DFT results

Mo (110)/Sr-terminated SrZrO$_3$ (101) stack by r2SCAN+rVV10 (remark: this method failed a lab check: a work of adhesion's change between two substrates) → ideal work of separation 1.09 J/m2, min(W$_{sep}$, 2γ_metal) 1.09 J/m2, equilibrium wetting angle θ$_{eq}$ 133 °
Zn (0001)/B-terminated MoB$_2$ (0001) stack by r2SCAN+rVV10 → ideal work of separation 1.68 J/m2, min(W$_{sep}$, 2γ_metal) 1.15 J/m2, equilibrium wetting angle θ$_{eq}$ 0 °, equilibrium interface separation d$_{eq}$ 2.10 angstrom
Rh (111)/tetragonal zirconia-structured ZrO$_2$ (001) stack by r2SCAN+rVV10 (remark: this method failed a lab check: a work of adhesion's change between two substrates) → ideal work of separation 1.50 J/m2, min(W$_{sep}$, 2γ_metal) 1.50 J/m2, equilibrium wetting angle θ$_{eq}$ 116 °
CaMg$_2$N$_2$ (0001) on top of SnS (100) by r2SCAN+rVV10 → ideal work of separation 0.59 J/m2, shortest distance across the interface 2.18 angstrom, interface dipole -0.96 eV